Calculated properties

crystal, case, functional, remark, result
Si-terminated bare CoSi2(111) surface (outermost trilayer Si-Co-Si), "Cl atom (in Cl3Ti; bonded to Ti) of reacted TiCl4 (split into Cl3Ti (on Co and Si) and Cl (on Co and Si)), areal coverage of 0.91 per square nanometer", r2SCAN ΔSCF on r2SCAN+rVV10 geometries, "its lab check passed, but had no case like this; other products may be lower", "core-level Cl 2p3/2 binding energy (from the Fermi level, calibrated to one measured line) 197.73 eV"
(0001) face of beta-Si3N4 bearing 6.0 NH2 and 6.0 NH species per square nanometre, "Cl atom (bonded to B; accepting an H bond from N; one of 3 alike) of intact adsorbed BCl3, areal coverage of 0.67 per square nanometer", HSE06 ΔSCF on r2SCAN+rVV10 geometries, "its lab check passed, but had no case like this", "core-level Cl 2p3/2 binding energy (from the vacuum level of the adsorbate-free surface, calibrated to one measured line) 203.09 eV"
α-cristobalite SiO2(101) with 4.9 single silanols per nm², "Cl atom (bonded to Mo; one of 4 alike) of intact adsorbed MoOCl4, coverage 0.61 per nm²", r2SCAN ΔSCF on r2SCAN+rVV10 geometries, "its lab check passed, but had no case like this", "core-level Cl 2p3/2 binding energy (from the vacuum level of the adsorbate-free surface, calibrated to one measured line) 204.74 eV"
clean Si(100)-p(2×2) surface with asymmetric dimers, "Cl atom (bonded to Si of the surface; one of 2 alike) of reacted ZrCl4 (split into Cl2Zr (on Si) and 2 × Cl (on Si)), areal coverage of 0.85 per square nanometer", r2SCAN ΔSCF on r2SCAN+rVV10 geometries, "its lab check passed, but had no case like this; other products may be lower", "core-level Cl 2p3/2 binding energy (from the vacuum level of the adsorbate-free surface, calibrated to one measured line) 203.91 eV"
amorphous Al2O3 with a surface OH density of 7.2 nm⁻², "Cl atom (bonded to Si; Cl-Si 2.36 Å; one of 2 alike) of intact adsorbed SiMeCl3, areal coverage of 0.90 per square nanometer", r2SCAN ΔSCF on r2SCAN+rVV10 geometries, "its lab check passed, but had no case like this; one small patch, and a learned potential made the glass; the surface is metastable, as it has a lower form; at best metastable, as a reacted form is lower; a bond of the surface opens", "core-level Cl 2p3/2 binding energy (from the vacuum level of the adsorbate-free surface, calibrated to one measured line) 203.15 eV"
Ir(111) surface with a 1/4 ML (2×2) oxygen overlayer in fcc hollow sites, "Cl atom (bonded to Si; one of 5 alike) of intact adsorbed Si2Cl6, areal coverage of 0.98 per square nanometer", RPBE ΔSCF on r2SCAN+rVV10 geometries, "its lab check passed, but had no case like this; at best metastable, as a reacted form is lower; a charge-transfer final state, so the main line may lie higher", "core-level Cl 2p3/2 binding energy (from the Fermi level, calibrated to one measured line) 199.85 eV"
bare Ru(0001), "Cl atom (in Cl3MoO; bonded to Mo, and to Ru of the surface) of the adsorbed product of the step MoOCl4 → MoOCl3* + Cl*, coverage 0.99 per nm²", r2SCAN ΔSCF on r2SCAN+rVV10 geometries, "its lab check passed, but had no case like this; the product may have lower forms", "core-level Cl 2p3/2 binding energy (from the Fermi level, calibrated to one measured line) 198.94 eV"
pristine monoclinic HfO2(-111), "Cl atom (bonded to Hf of the surface) of reacted HCl (split into Cl (on Hf) and H (on O)), areal coverage of 0.76 per square nanometer", r2SCAN ΔSCF on r2SCAN+rVV10 geometries, "its lab check passed, but had no case like this; other products may be lower", "core-level Cl 2p3/2 binding energy (from the vacuum level of the adsorbate-free surface, calibrated to one measured line) 203.41 eV"